- MnPtAl(11-20) slab [P6_3/mmc, #194], 8.6 Å thick film: PBEsol theoretical band gap 0.00 eV
- TiCu5Au4 [C2/m]: EAM (force field) bulk modulus B 111 GPa
- ZrNi8Zn3 [P3m1, #156], substitutional Cd impurity at the Zn site (Cd_Zn) (next to 12 Ni, 1 Zn and 3 Zr), substituted fraction x = 1/9: r2SCAN density of states N(E) averaged over approximately E_F ± 0.4 eV 0.957 states/eV per atom
- AcOCl [P4/nmm], (100) surface, 4.2 Å film: r2SCAN surface energy 0.60 J/m²
- Mg2Co3O8 [C2/m]: PBEsol net magnetic moment μ 0.23 Bohr magnetons per atom
- Pt2ZnGe2, (11-20)-oriented slab, ca. 9 Å thick, in the ordered crystal's own setting, outermost Pt sites occupied by Ni: HISS density of states N(E) averaged over approximately E_F ± 0.2 eV 0.240 states/eV per atom
- Mg6YAg4 [P-6m2, #187], neutral missing Mg atom (V_Mg) (13-fold site), 33-atom host supercell: r2SCAN+rVV10 density of states N(E) averaged over approximately E_F ± 0.4 eV 0.411 states/eV per atom
- Hg2Zn3Te5(11-20) slab [R3m, #160], 8.8 Å thick film: LDA theoretical band gap 1.34 eV
- V7Ge [Pm-3, #200], substitutional As impurity at the Ge site (As_Ge), substituted fraction x = 1/4: r2SCAN lattice parameter a 4.738 Å, mean distance between the dopant and its 12 nearest neighbours 2.656 Å, change in cell volume per atom -0.103 %
- Cd4HgS4Te [Imm2, #44]: Stillinger-Weber (force field) lowest ω_opt(Γ) (< 0 if imaginary) 50.36 cm⁻¹
- 4Hc-TaSe2 [P6_3mc, #186]: mBEEF density of states N(E) averaged over approximately E_F ± 0.4 eV 0.640 states/eV per atom
- perovskite KVF3 [Pm-3m], neutral F vacancy, 40-atom cell: r2SCAN+rVV10 (remark: not the ground state) total spin moment m_s of the cell 25 μ_B, largest single-site spin moment (m_max) 2.462 μ_B
- KBO2 [R-3c, #167], neutral missing B atom (V_B), 48-atom host supercell: PBEsol theoretical E_gap (HOMO-LUMO) 1.069 eV
- SrCaCu4O6 [Pmm2, #25]: LDA (remark: doubtful: it includes the strain energy of another functional's geometry) ΔH_f -1.61 eV/atom
- GaAl3N4 [P-4m2, #115], substitutional Cd impurity at the Al site (Cd_Al) (site 2 of 2), substituted fraction x = 1/24: r2SCAN lattice parameter a 3.133 Å, lattice constant c 8.813 Å, mean distance between the dopant and its 4 nearest neighbours 2.164 Å, change in cell volume per atom 1.406 %
- Ti2FeCoSb2 [P-4m2]: PBEsol density of states N(E) averaged over approximately E_F ± 0.4 eV 1.011 states/eV per atom, spin polarization near the Fermi level -24.75 %, largest single-site spin moment (m_max) 0.791 μ_B
- NbSe5 [Cmcm, #63]: rVV10 V/N 25.8 Å3/atom
- GaMoO4F(100) slab [P4/nmm, #129], 13.6 Å thick film: SCAN+rVV10 (remark: doubtful: it includes the strain energy of another functional's geometry) surface energy 0.63 J/m²
- In2Al3P5 [R3m]: PBEsol ΔH_f -0.40 eV/atom
- infinite-layer SrCuO2, substitutional Ag impurity at the Cu site (Ag_Cu), substituted fraction x = 1/8: r2SCAN energy of substitution 1.13 eV
- TaRuRhGe(100) slab [I-4m2, #119], 6.0 Å thick film: r2SCAN density of states N(E) averaged over approximately E_F ± 0.2 eV 0.780 states/eV per atom
- Co3NiAu2Cu2N2 [Fmmm, #69]: r2SCAN crystallographic density D_x 11.36 g/cc, nearest-neighbor distance averaged over all atoms 2.068 Å, lattice parameter a 7.544 Å, unit-cell edge length b 7.548 Å, lattice constant c 8.053 Å, average distance from Ni to its 2 nearest neighbors 1.886 Å
- K2OsO2F4 [C2/m]: rSCAN (remark: doubtful: it includes the strain energy of another functional's geometry) ΔH_f -2.21 eV/atom
- La2Pd5P2 [P4/mmm], neutral P interstitial, 36-atom cell: SCAN+rVV10 density of states N(E) averaged over approximately E_F ± 0.4 eV 0.298 states/eV per atom
- NbW3S6Se2 [P-6m2], neutral W vacancy (site 2 of 2), 36-atom cell: r2SCAN+rVV10 density of states N(E) averaged over approximately E_F ± 0.4 eV 0.264 states/eV per atom
- Co2Al3 [I4/mmm, #139], substitutional Zn impurity at the Co site (Zn_Co), substituted fraction x = 1/10: mBEEF (remark: doubtful: it includes the strain energy of another functional's geometry) energy of substitution 1.93 eV
- Fe2MoMn [Immm]: GAM (remark: doubtful) net magnetic moment μ 1.50 Bohr magnetons per atom
- SrAuZn3 [I4mm, #107]: PET-OMat-S (machine-learned potential) elastic stiffness coefficient c44 20.52 GPa, polycrystalline Poisson's ratio ν (Hill average) 0.362, longitudinal sound velocity v_l (polycrystalline) 3.213 km s⁻¹, aggregate shear-wave velocity V_S 1.492 km s⁻¹, Debye temperature Θ_D from the average sound velocity 180.1 K
- SrPd2Sb2 [P4/nmm, #129]: r2SCAN V/N 23.5 Å3/atom
- Hf2SnS4Se2 [Cm, #8], 2D form, 1-layer slab: rev-vdW-DF2 ΔH_f -1.11 eV/atom
- Rb4PbBr6 [R-3c, #167], substitutional Se impurity at the Br site (Se_Br), 8.33% Se-doped: HSE06 theoretical widest band gap in the vicinity of the Fermi level 3.077 eV, theoretical E_gap (HOMO-LUMO) 1.031 eV, total spin moment m_s of the cell 1 μ_B, largest single-site spin moment (m_max) 0.437 μ_B
- CsK2CoO2 [I4/mmm], neutral O vacancy, 30-atom cell, from the pure elements: PBEsol defect formation energy 5.62 eV